## Ga4Te11Zn9 (Pm, no. 6)
r2SCAN+rVV10 with independent particles and HSE06's gap, at long wavelengths results
Δn(ω→0) in the IPA: 0.066
index of refraction n(λ → ∞) at the independent-particle level: 3.00

## AsCuSe (Pnma, no. 62)
HSE06 results
calculated minimum direct energy gap: 0.23 eV